Computed values

r²SCAN gives Rb2LiAsO4 [Cmc21] a magnetization M of 0.0 μ_B/atom.

HSE gives RhLiF4 [No. 14] a magnetization M of 0.0 μ_B/atom.

r2SCAN+rVV10 gives Al2BeSe4 [No. 82] a magnetization M of 0.0 μ_B/atom.

r2SCAN+rVV10 predicts that InCsBr2 [No. 63] has a magnetization M of 0.0 μ_B/atom.

r²SCAN gives Al2In2ZnO7 [No. 160] a magnetization M of 0.0 μ_B/atom.

r²SCAN gives Cu4CsTeSe2 [No. 129] a magnetization M of 0.0 μ_B/atom.

r2SCAN+rVV10 predicts that NaBa2IO6 [Fm-3m] has a magnetization M of 0.0 μ_B/atom.

r²SCAN predicts that NaBH3 [No. 186] has a magnetization M of 0.0 μ_B/atom.

r²SCAN predicts that V3GeC [No. 63] has a magnetization M of 0.0 μ_B/atom.

r²SCAN gives Ti12Sr13GeO39 [No. 148] a magnetization M of 0.0 μ_B/atom.

r²SCAN predicts that arsenic(III) oxide (As2O3) [No. 36] has a magnetization M of 0.0 μ_B/atom.

r2SCAN+D4 predicts that thorium oxysulfide (ThOS) [No. 129] has a magnetization M of 0.0 μ_B/atom.

r²SCAN predicts that PbZrW2S6 [P63/m] has a magnetization M of 0.0 μ_B/atom.

r²SCAN gives Pt2Ca5Sb [No. 140] a magnetization M of 0.0 μ_B/atom.

r²SCAN predicts that AlCuI4 [No. 82] has a magnetization M of 0.0 μ_B/atom.

r²SCAN predicts that WTi2C3 [No. 12] has a magnetization M of 0.0 μ_B/atom.